Simulation summary

1. LaCoGeH (P4/nmm): DFT (r2SCAN) enthalpy of formation -0.65 eV atom⁻¹